First-principles data

r2SCAN run on Mn8Sn5 in Pnma, #62 finished: bulk modulus = 64 GPa
r2SCAN run on orthorhombic Y2Mo3O12 in Pbcn finished: density = 3.08 g/cm³, energy above competing phases = 8 meV/atom, cohesive energy = 6.20 eV/atom [lab value: Y2Mo3O12 (tetragonal, P-421m): density = 4.79 g/cm³]
r2SCAN run on O6SnTi2 in P321, #150 finished: formation energy = -2.8 eV/atom
r2SCAN+rVV10 run on Ag2Sb2Y5 in Cmce, #64, (201)-oriented surface finished: work function = 3.4 eV
HSE06 run on Fe7InS32Sc15Sr in Cm, #8 finished: computed band gap = 2.2 eV
r2SCAN run on GeRu in Pm-3m, #221 finished: density = 10.58 g/cm³, cohesive energy = 5.30 eV/atom, states at Fermi level = 0.182 per eV per atom
r2SCAN+U run on MnO7Si2Sr2 melilite, native O interstitial finished: binding energy of one added O atom = -0.26 eV, volume that one added O atom takes up = -10.4 Å³, change of the cell's net moment with one O atom added = 0.00 μB, size of the change of volume on adding one O atom = 10.4 Å³
HSE06 run on TiO(SO4) in C2/c finished: computed least direct gap = 4.32 eV
r2SCAN run on B12MgSi2 in Cm, #8 finished: shear modulus = 143 GPa, Young's modulus = 334 GPa
r2SCAN run on NiRh3 in Pm-3m, #221 finished: density = 11.61 g/cm³, energy above competing phases = 20 meV/atom, cohesive energy = 5.22 eV/atom, states at Fermi level = 0.94 per eV per atom
r2SCAN run on Ag2BeSiSe4 in I-4 finished: shear modulus = 19 GPa, Young's modulus = 52 GPa
r2SCAN run on Rh2InBi2 in P-3m1, (11-20) surface, slab: large finished: adsorption energy of H by r2SCAN = -0.28 eV, adsorption energy of S by r2SCAN = -0.86 eV, adsorption energy of H less that of S by r2SCAN = 0.58 eV
r2SCAN run on HgK3Pd8 in R3m, #160, (0001)-oriented surface finished: surface energy = 0.7 J/m2
r2SCAN run on B2ClZr2 in P63/mmc, #194 finished: density = 5.80 g/cm³, energy above competing phases = 228 meV/atom, cohesive energy = 6.07 eV/atom, states at Fermi level = 0.44 per eV per atom
r2SCAN+rVV10 run on CdZnP4 in C2221 finished: computed band gap = 1.4 eV
HSE06 run on NaO24Pr9S2Si6 in P3, #143 (remark: 4f levels left out) finished: computed least direct gap = 4.27 eV